alpha-aluminum(III) oxide (space group R-3c), complex of Si on the Al site and La on the Al site (Si_{Al}–La_{Al}), lowest-energy structure taken separately for each charge
functional: HSE06
remark: the pair may not be bound; the supercell may bias an open shell's anisotropy; not checked against measurements
change in charged-state formation energy at E_F = VBM, q = +2, hydrostatic ΔV/V = -1.5%: 385 meV
change in charged-state formation energy at E_F = VBM, q = +2, hydrostatic ΔV/V = +1.5%: -378 meV
formation enthalpy change of the defect in charge state +2 with -2% equibiaxial strain in the (001) plane, Fermi energy at the valence-band edge: 1109 meV
formation enthalpy change of the defect in charge state +2 with +2% equibiaxial strain in the (001) plane, Fermi energy at the valence-band edge: -621 meV
formation energy at -1% strain under [100] uniaxial stress relative to the unstrained crystal, charge state +2, energetically most favourable orientation, Fermi level at the valence band maximum: 167 meV
formation energy at +1% strain under [100] uniaxial stress relative to the unstrained crystal, charge state +2, energetically most favourable orientation, Fermi level at the valence band maximum: -144 meV

monoclinic ZrO2 (space group P21/c), C on O's site next to Sc on Zr's site, in its lowest form at each charge
functional: HSE06
remark: the supercell may bias an open shell's anisotropy; not checked against measurements
change in charged-state formation energy at E_F = VBM, q = +1, hydrostatic ΔV/V = -1.5%: 56 meV
change in charged-state formation energy at E_F = VBM, q = +1, hydrostatic ΔV/V = +1.5%: -48 meV
formation enthalpy change of the defect in charge state +1 with -2% equibiaxial strain in the (001) plane, Fermi energy at the valence-band edge: -35 meV
formation enthalpy change of the defect in charge state +1 with +2% equibiaxial strain in the (001) plane, Fermi energy at the valence-band edge: -78 meV
ΔE^f (q = +1, E_F = E_v, σ ∥ [100], ε = -1%): 31 meV
ΔE^f (q = +1, E_F = E_v, σ ∥ [100], ε = +1%): -26 meV